| crystal | case | method | remark | thermochemical threshold Eth(0 K) [eV] |
|---|---|---|---|---|
| gas-phase ion-pair dissociation e⁻ + CH2FBr → CH2F⁺ + Br⁻ + e⁻ | - | ωB97M-V//ωB97X-D3(BJ) | not checked against measurements | 8.60 |
| gas-phase dissociative ionization e⁻ + AlH(OMe)2 → AlH(OMe)⁺ + OCH3 + 2 e⁻ | - | PBE0-D3(BJ)//ωB97X-D3(BJ) | not checked against measurements | 11.57 |
| gas-phase ion-pair formation e⁻ + RuCpMe(CO) → RuMe(CO)⁺ + Cp⁻ + e⁻ | - | ωB97M-V//ωB97X-D3(BJ) | not checked against measurements | 9.39 |
| dissociative electron attachment to gas-phase WSCl4 yielding Cl⁻ and WSCl3 | - | ωB97M-V//ωB97X-D3(BJ) | not checked against measurements | -0.82 |
| electron-attachment-induced fragmentation of vapor-phase GeClI2 into GeClI⁻ and neutral I | - | B2GP-PLYP-D3(BJ)//ωB97X-D3(BJ) | not checked against measurements | -0.65 |
| gas-phase dissociative electron attachment e⁻ + GaMe2Br → GaMeBr + CH3⁻ | - | CCSD(T)//ωB97X-D3(BJ) | not checked against measurements | 3.15 |
| electron-attachment-induced fragmentation of vapor-phase MoHF5 into MoHF4⁻ and neutral F | - | PBE0-D3(BJ)//ωB97X-D3(BJ) | not checked against measurements | 0.26 |
| gas-phase dissociative electron attachment e⁻ + MoCp2Cl → MoCp2⁻ + Cl | - | B2GP-PLYP-D3(BJ)//ωB97X-D3(BJ) | not checked against measurements | 2.87 |
| the gas-phase dissociative electron attachment e⁻ + PdOF → PdF + O⁻ | - | B2GP-PLYP-D3(BJ)//ωB97X-D3(BJ) | not checked against measurements | 1.35 |
| gas-phase dissociative ionization e⁻ + Co(NH2)(chd) → Co(NH2)⁺ + chd + 2 e⁻ | chd: 1,3-cyclohexadiene | B2GP-PLYP-D3(BJ)//ωB97X-D3(BJ) | not checked against measurements; a ground state's spin is unsure; spin-contaminated | 8.91 |
| the gas-phase dissociative ionization e⁻ + Ni(CO)3(PF3) → Ni(CO)2(PF3) + CO⁺ + 2 e⁻ | - | PBE0-D3(BJ)//ωB97X-D3(BJ) | not checked against measurements | 15.26 |
| gas-phase ion-pair dissociation e⁻ + TiCl2(NH2)2 → TiCl(NH2)2⁺ + Cl⁻ + e⁻ | - | CCSD(T)//ωB97X-D3(BJ) | not checked against measurements; some of this molecule's thresholds have a large triples correction | 8.01 |
| electron-attachment-induced fragmentation of vapor-phase GeFBr into GeBr⁻ and neutral F | - | CCSD(T)//ωB97X-D3(BJ) | not checked against measurements | 3.98 |
| the gas-phase dissociative ionization e⁻ + SiCl2(SMe) → SiCl2⁺ + SMe + 2 e⁻ | - | PBE0-D3(BJ)//ωB97X-D3(BJ) | not checked against measurements | 11.54 |
| gas-phase ion-pair formation e⁻ + Co(NH2)(chd) → Co(NH2)⁻ + chd⁺ + e⁻ | chd: 1,3-cyclohexadiene | PBE0-D3(BJ)//ωB97X-D3(BJ) | not checked against measurements; a ground state's spin is unsure | 8.79 |
| gas-phase dissociative attachment (e + SeBr(NH2) → NH2 + SeBr⁻) | - | B2GP-PLYP-D3(BJ)//ωB97X-D3(BJ) | not checked against measurements | 0.09 |